Simulation summary

[r2SCAN+rVV10] originally bare (0001) face of alpha-Al2O3 with 5.1 oxygen atoms removed per square nanometer and 2 Br put in place of each, surface unit cell of 1.37 nm² (remark: a rebuilt layer, which a real surface needn't reach): highest occupied energy level in the top half of the slab with respect to vacuum = -7.53 eV, LUMO level of the upper half of the slab relative to vacuum = -3.83 eV
[HSE06//r2SCAN+rVV10] initially clean bixbyite In2O3(111) with 3.4 O atoms per nm² each replaced by 2 F, surface unit cell of 1.78 nm²: highest occupied energy level in the top half of the slab with respect to vacuum = -8.25 eV, LUMO level of the upper half of the slab relative to vacuum = -5.43 eV
[r2SCAN+rVV10] Ge(111)–Cl (one Cl per surface Ge) after uptake of 7.2 O per nm², surface unit cell of 1.25 nm² (remark: a rebuilt layer, which a real surface needn't reach; this method missed its lab check on level shifts): highest occupied energy level in the top half of the slab with respect to vacuum = -6.56 eV, LUMO level of the upper half of the slab relative to vacuum = -5.00 eV
[HSE06//r2SCAN+rVV10] amorphous HfO2 with 6.7 OH/nm² after adsorption of 1.7 HCl/nm², surface unit cell of 1.20 nm² (remark: a rebuilt layer, which a real surface needn't reach; one patch of a glass that a learned potential made): highest occupied energy level in the top half of the slab with respect to vacuum = -7.33 eV, LUMO level of the upper half of the slab relative to vacuum = -1.80 eV
[r2SCAN+rVV10] clean AlN(10-10) surface after uptake of 8.6 F atoms/nm², surface unit cell of 0.93 nm² (remark: a rebuilt layer, which a real surface needn't reach): highest occupied energy level in the top half of the slab with respect to vacuum = -9.44 eV, LUMO level of the upper half of the slab relative to vacuum = -4.20 eV
[HSE06//r2SCAN+rVV10] β-Si3N4(0001) surface with OH and NH densities of 6.0 and 6.0 per nm², after 0.7 HF per nm² were adsorbed, surface unit cell of 1.50 nm² (remark: the starting surface has a lower form): highest occupied energy level in the top half of the slab with respect to vacuum = -6.74 eV, LUMO level of the upper half of the slab relative to vacuum = -0.96 eV